DFT results

* CoSi2 [Fm-3m, cubic], (111) cleavage through a layer of substitutional Cr on Co sites, fluorite-type structure, 2.05 Cr per nm² or 1 per 4 primitive cells of the plane, neutral cell, cut between atomic planes 1.53 Å apart, with Si outermost on both sides, with Cr on the relaxed surface after cleaving: r2SCAN net Bader charge of chromium 0.49 e, nearest Cr–Si separation 2.426 Å, vertical position of Cr with respect to the outermost host atom (positive outward) -0.32 Å, local magnetic moment on Cr 2.64 μ_B